DFT results

According to DFT-PBE, BaSrTi₂O₆ (R3m) (-0.8% biaxial strain in the (0001) plane) has a computed energy gap of 2.31 eV. Measurements on Ba0.5Sr0.5TiO3 (alloy, Pm-3m) find an optical gap of 3.2 eV (film, spin-coated at 8000 rpm on Si(100), annealed 850 C, reflectance Tauc plot).